First-principles data

When BiRu2O7 in #24 is calculated with DFT-r2SCAN, the states at Fermi level with spin-orbit coupling is 0.18 per eV per atom.

When MgPd2ZnAl2 in #164 is calculated with DFT-r2SCAN, the resistivity times mean free path along worst axis is 16.0 ×10⁻¹⁶ Ω m².

We ran DFT-r2SCAN on Sc2HfPd in #123 and found that its interband ε2 (3 eV) is 8.7 and its interband ε2 (5 eV) is 9.7.

We ran DFT-r2SCAN on EuZnSbF in #129 and found that its shear modulus is 22.4 GPa, its Young's modulus is 59.0 GPa, its Poisson ratio is 0.31, its density is 6.99 g/cm³, its hydrostatic bulk modulus is 51.5 GPa and its universal anisotropy index is 0.72.

We ran r2SCAN+rVV10 on Sr2AsI in R-3m and found that its hole mass (in the ab plane) is 2.3 m_e and its hole mass (along c) is 3.4 m_e.

When HgMn(SCN)4 in #82 is calculated with DFT-r2SCAN, the nearest neighbours (C–N) is 1.17 Å, the nearest neighbours (C–S) is 1.63 Å, the nearest neighbours (Mn–N) is 2.03 Å and the nearest neighbours (Hg–S) is 2.60 Å.

We ran r2SCAN+rVV10 on CrH16C8O2Br2 in P-1 and found that its shear modulus is 9.4 GPa, its Young's modulus is 23.7 GPa, its Poisson ratio is 0.26, its density is 2.24 g/cm³, its hydrostatic bulk modulus is 16.1 GPa and its universal anisotropy index is 1.4.

When Cr3Ta8O24 in #25 is calculated with r2SCAN+U, the states at Fermi level with spin-orbit coupling is 0.04 per eV per atom.

When GeSb6Te10 in R-3m is calculated with r2SCAN+rVV10, the shear modulus is 21.8 GPa, the Young's modulus is 53.6 GPa, the Poisson ratio is 0.23, the density is 6.34 g/cm³, the hydrostatic bulk modulus is 30.7 GPa and the universal anisotropy index is 1.6. As measured, GeSb6Te10 (R-3m) has a density of 6.512 g/cm³ (trigonal, X-ray density).

We ran DFT-r2SCAN on YAu2Zn in #166 and found that its theoretical band gap with spin-orbit coupling is 0.00 eV.

When CsLiYCl5 in #15 is calculated with r2SCAN+rVV10, the mean Bader basin volume (Cs) is 38.4 Å³, the mean Bader basin volume (Li) is 3.9 Å³, the mean Bader basin volume (Y) is 13.9 Å³ and the mean Bader basin volume (Cl) is 36.5 Å³.

We ran DFT-r2SCAN on HfZr3Pd12 in P4/mmm and found that its unscreened plasma energy of free electrons is 2.47 eV, its least unscreened plasma energy over polarisations is 2.29 eV, its lowest plasmon is 9.52 eV, its sunlight absorbed by an opaque piece is 44 %, its daylight through a 10 nm film is 8 % and its width of hyperbolic range is 0.00 eV.

When Mo2O4(P2O7) in #62 is calculated with DFT-r2SCAN, the mean Bader charge (Mo) is 2.86 e, the mean Bader charge (P) is 3.92 e and the mean Bader charge (O) is -1.23 e.

We ran DFT-r2SCAN on Mg2Rh3Ga2 in #12 and found that its quadrupole coupling size (Ga) is 31.4 MHz and its highest NQR line (Ga) is 16.0 MHz.

We ran r2SCAN shifted to the HSE06 gap on NaCu2(SO4)2(OH)·H2O in #8 and found that its refractive index at long wavelengths is 1.67, its electronic permittivity is 2.78, its refractive index at 589 nm is 1.69, its birefringence at long wavelengths is 0.112, its birefringence at 589 nm is 0.127 and its Abbe number is 43. Measurements on NaCu2(SO4)2(OH)(H2O) (natrochalcite, C2/m) find a refractive index of 1.655 (at 589 nm).

When Hf2NbPd in #123 is calculated with DFT-r2SCAN, the interband ε2 (0.5 eV) is 62, the interband ε2 (0.75 eV) is 60, the interband ε2 (1 eV) is 42, the interband ε2 (1.25 eV) is 36, the interband ε2 (1.5 eV) is 24 and the interband ε2 (2 eV) is 22.